Calculated properties

AlAs₄Ga₆Sb₃ [P1], phosphorus-on-arsenic substitution (P_As) (site 2 of 4), substituted fraction x = 1/8; r2SCAN meta-GGA; substitution energy 0.00 eV